With r2SCAN+rVV10, we obtain for orthorhombic BiGaRb2H2 [Imm2] a mean atomic volume of 25.9 Å^3/atom. With r2SCAN+rVV10, we obtain for orthorhombic SnCu5Sb3 [Imm2] a mean atomic volume of 18.0 Å^3/atom.